Computed values

Calculations on ordered LiGaSTe$_{0.75}$Se$_{0.25}$ (P1) with PET-OMat-S (machine-learned potential) yield a Hill-averaged shear modulus G$_{H}$ of 17.99 GPa, a polycrystalline Young's modulus (Hill) of 45.98 GPa, a Γ-point frequency of the computational cell's topmost phonon branch of 381.4 cm^-1, an energy of mixing ΔE$_{mix}$ (reference states: LiGaSTe and LiGaSSe, both in space group Cc) of 4.646 meV/atom, a Poisson's ratio (Voigt–Reuss–Hill average) of 0.278 and a polycrystalline P-wave velocity of 3.918 km/s.
With PET-OMat-S (machine-learned potential), we obtain for PdNi$_{2}$B (Cmcm) a Hill-averaged shear modulus G$_{H}$ of 56.81 GPa, a polycrystalline Young's modulus (Hill) of 155.7 GPa, a Poisson's ratio (Voigt–Reuss–Hill average) of 0.370, a polycrystalline P-wave velocity of 5.458 km/s, a transverse sound velocity v$_{t}$ of the polycrystalline aggregate of 2.476 km/s and an elastic Debye temperature θ$_{D}$ of 379.4 K.
With HSE12s, we obtain for Ta4Ru2NiPdSn4 (I-4) a Hill-averaged shear modulus G$_{H}$ of 81.14 GPa, a polycrystalline Young's modulus (Hill) of 211.6 GPa, a Γ-point frequency of the computational cell's topmost phonon branch of 251.8 cm^-1, a Poisson's ratio (Voigt–Reuss–Hill average) of 0.304, a polycrystalline P-wave velocity of 5.015 km/s and a transverse sound velocity v$_{t}$ of the polycrystalline aggregate of 2.662 km/s.
Calculations on cubic CdO$_{2}$ with GGA-PBEsol yield a Hill-averaged shear modulus G$_{H}$ of 38.55 GPa, a polycrystalline Young's modulus (Hill) of 104.7 GPa, an elastic stiffness coefficient c$_{11}$ of 185.8 GPa, an elastic stiffness coefficient c$_{12}$ of 91.61 GPa, an elastic stiffness coefficient c$_{44}$ of 33.70 GPa and a Poisson's ratio (Voigt–Reuss–Hill average) of 0.358.
Calculations on Sc$_{3}$InCr$_{2}$O$_{12}$ (Amm2) with PET-MAD-S 1.6 (machine-learned potential) yield a Hill-averaged shear modulus G$_{H}$ of 54.83 GPa, a polycrystalline Young's modulus (Hill) of 146.9 GPa, a Γ-point frequency of the computational cell's topmost phonon branch of 972.1 cm^-1, an energy of mixing ΔE$_{mix}$ (reference states: In$_{2}$CrO$_{6}$ and Sc$_{2}$CrO$_{6}$, both in space group I$\bar{4}$2m) of 7.063 meV/atom, a Poisson's ratio (Voigt–Reuss–Hill average) of 0.340 and a polycrystalline P-wave velocity of 7.260 km/s.
Calculations on Ag$_{6}$Al (I4/mmm) with PET-MAD-S 1.6 (machine-learned potential) yield a Hill-averaged shear modulus G$_{H}$ of 30.35 GPa, a polycrystalline Young's modulus (Hill) of 81.28 GPa, an elastic stiffness coefficient c$_{11}$ of 126.9 GPa, an elastic stiffness coefficient c$_{12}$ of 54.95 GPa, an elastic stiffness coefficient c$_{13}$ of 74.42 GPa and an elastic stiffness coefficient c$_{33}$ of 97.00 GPa.
Calculations on Mg$_{3}$IrCu (Cmcm) with PET-OMat-S (machine-learned potential) yield a Hill-averaged shear modulus G$_{H}$ of 28.32 GPa, a polycrystalline Young's modulus (Hill) of 75.28 GPa, a Poisson's ratio (Voigt–Reuss–Hill average) of 0.329, a polycrystalline P-wave velocity of 4.109 km/s, a transverse sound velocity v$_{t}$ of the polycrystalline aggregate of 2.075 km/s and an elastic Debye temperature θ$_{D}$ of 271.5 K.
With GGA-PBEsol, we obtain for Cu2Ge3O8 (C2/m) (remark: not the ground state) a Hill-averaged shear modulus G$_{H}$ of 72.55 GPa, a polycrystalline Young's modulus (Hill) of 187.6 GPa, a maximum atom-resolved spin moment of 0.626 Bohr magnetons, a Poisson's ratio (Voigt–Reuss–Hill average) of 0.293, a polycrystalline P-wave velocity of 6.518 km/s and a transverse sound velocity v$_{t}$ of the polycrystalline aggregate of 3.527 km/s.